Simulation summary

Task: estimate the r²SCAN result for the (Si_Hf–Ti_Hf) defect complex in baddeleyite-type HfO2 (charge 0, C1 symmetry, atom: the defect's Si, with 4 O as neighbours).
Answer: on-site IFC along the stiffest principal axis (rest of the lattice fixed) 40.1 eV/Å², on-site force constant along the intermediate principal axis (all other atoms fixed) 37.7 eV/Å² and on-site force constant along the softest direction (all other atoms fixed) 25.7 eV/Å²

Q: What does r²SCAN give for the (Al_Si–V_O) defect complex in quartz (SiO2) (P3221) (charge +1, C1 symmetry, atom: the defect's Al, with 3 O as neighbours)?
A: The on-site IFC along the stiffest principal axis (rest of the lattice fixed) is 47.2 eV/Å², the on-site force constant along the intermediate principal axis (all other atoms fixed) is 43.4 eV/Å² and the on-site force constant along the softest direction (all other atoms fixed) is 4.56 eV/Å².

Q: What does r²SCAN give for Si on C's site next to vanadium (V, which isn't a vacancy) on Si's site in 4H-SiC (P63mc) (4H polytype, charge +1, C3v symmetry, atom: the defect's Si, with 3 Si and 1 V as neighbours)?
A: The on-site IFC along the stiffest principal axis (rest of the lattice fixed) is 22.3 eV/Å², the on-site force constant along the intermediate principal axis (all other atoms fixed) is 21.7 eV/Å² and the on-site force constant along the softest direction (all other atoms fixed) is 21.5 eV/Å².

Task: estimate the r²SCAN result for the (C_N–O_N) defect complex in sinoite (Si2N2O) (charge +1, C1 symmetry, atom: the defect's O, with 3 Si as neighbours).
Answer: on-site IFC along the stiffest principal axis (rest of the lattice fixed) 26.6 eV/Å², on-site force constant along the intermediate principal axis (all other atoms fixed) 22.1 eV/Å² and on-site force constant along the softest direction (all other atoms fixed) 8.40 eV/Å²

Q: What does r²SCAN give for the point defect N_i in β-Ga2O3 (charge -1, at a 3-fold site of O, Cs symmetry, atom: the defect's N, with 1 O and 3 Ga as neighbours)?
A: The on-site IFC along the stiffest principal axis (rest of the lattice fixed) is 29.1 eV/Å², the on-site force constant along the intermediate principal axis (all other atoms fixed) is 25.3 eV/Å² and the on-site force constant along the softest direction (all other atoms fixed) is 16.6 eV/Å².

Q: What does r²SCAN give for the (Au_Si–H_i) defect complex in Si-I (charge -2, C3v symmetry, atom: the defect's H, with 1 Au as neighbours)?
A: The on-site IFC along the stiffest principal axis (rest of the lattice fixed) is 13.9 eV/Å², the on-site force constant along the intermediate principal axis (all other atoms fixed) is 0.90 eV/Å², the on-site force constant along the softest direction (all other atoms fixed) is 0.87 eV/Å² and the H − D isotopic difference in harmonic zero-point vibrational energy (ZPVE) is 53 meV.

Task: estimate the r²SCAN result for the (B_Mg–V_O) defect complex in B1 MgO (charge +3, Cs symmetry, atom: the defect's B, with 3 O and 3 Mg as neighbours).
Answer: on-site IFC along the stiffest principal axis (rest of the lattice fixed) 43.2 eV/Å², on-site force constant along the intermediate principal axis (all other atoms fixed) 40.3 eV/Å² and on-site force constant along the softest direction (all other atoms fixed) 17.4 eV/Å²

Q: What does r²SCAN give for Si on Zr's site next to Ti on Zr's site in monoclinic ZrO2 (P21/c) (charge 0, C1 symmetry, atom: the defect's Si, with 4 O and 1 Ti as neighbours) (remark: the structure may be metastable in r2SCAN)?
A: The on-site IFC along the stiffest principal axis (rest of the lattice fixed) is 42.8 eV/Å², the on-site force constant along the intermediate principal axis (all other atoms fixed) is 40.4 eV/Å² and the on-site force constant along the softest direction (all other atoms fixed) is 27.0 eV/Å².

Q: What does r²SCAN give for the (C_Si–P_Si) defect complex in beta-Si3N4 (charge -1, C1 symmetry, atom: the defect's C, with 3 N and 1 Si as neighbours)?
A: The on-site IFC along the stiffest principal axis (rest of the lattice fixed) is 31.1 eV/Å², the on-site force constant along the intermediate principal axis (all other atoms fixed) is 23.3 eV/Å² and the on-site force constant along the softest direction (all other atoms fixed) is 20.6 eV/Å².

Task: estimate the r²SCAN result for the point defect P_Al in sapphire (Al2O3) (charge 0, C3 symmetry, atom: the defect's P, with 3 O as neighbours).
Answer: on-site IFC along the stiffest principal axis (rest of the lattice fixed) 24.5 eV/Å², on-site force constant along the intermediate principal axis (all other atoms fixed) 23.2 eV/Å² and on-site force constant along the softest direction (all other atoms fixed) 23.2 eV/Å²

Task: estimate the r²SCAN result for C on S's site next to interstitial H in 2H-MoS2 (P63/mmc) (2H polytype, at the measured lattice, charge -1, C3v symmetry, atom: the defect's H, with 1 C as neighbours).
Answer: on-site IFC along the stiffest principal axis (rest of the lattice fixed) 32.7 eV/Å², on-site force constant along the intermediate principal axis (all other atoms fixed) 2.46 eV/Å², on-site force constant along the softest direction (all other atoms fixed) 2.46 eV/Å² and H − D isotopic difference in harmonic zero-point vibrational energy (ZPVE) 81 meV

Q: What does r²SCAN give for the point defect O_i in InGaZnO4 (P2/m) (Ga and Zn ordered in rows, charge +1, C1 but nearly Cs symmetry, atom: the defect's O, with 1 O and 2 In as neighbours) (remark: a nearby empty level may soften the modes too much)?
A: The on-site IFC along the stiffest principal axis (rest of the lattice fixed) is 35.6 eV/Å², the on-site force constant along the intermediate principal axis (all other atoms fixed) is 6.01 eV/Å² and the on-site force constant along the softest direction (all other atoms fixed) is 4.89 eV/Å².

Task: estimate the r²SCAN result for the (V_Hf–H_i) defect complex in HfSiO4 (I41/amd) (charge -3, C1 symmetry, atom: the defect's H, with 1 O as neighbours).
Answer: on-site IFC along the stiffest principal axis (rest of the lattice fixed) 44.6 eV/Å², on-site force constant along the intermediate principal axis (all other atoms fixed) 2.81 eV/Å², on-site force constant along the softest direction (all other atoms fixed) 0.66 eV/Å² and H − D isotopic difference in harmonic zero-point vibrational energy (ZPVE) 83 meV